CaCrO2 [P4/mmm], on the lattice of CaCuO2 by LDA (VWN) => net moment 0.52 μB/atom
PdMnSb₄ [No. 10], 90° spin spiral by GGA-PBEsol => net moment 0.00 μB/atom